r2SCAN+D3(BJ) predicts that C₂I₄O₂Pt₂ [C2/c] (ε_biax = +1.6% in the (010) plane, all other strains zero) (remark: doubtful) has a harmonic mean of the directional hole effective masses of 1.953 m₀.